Simulation summary

## the reaction cyclo[CH2CH2CH2CH2CH]* → cyclo[CH2CH2CH2CHCH]* + H* on Rh(211)
rev-vdW-DF2 results
remark: not checked against measurements
ΔE$_{r}$ (each adsorbed species calculated separately): -0.53 eV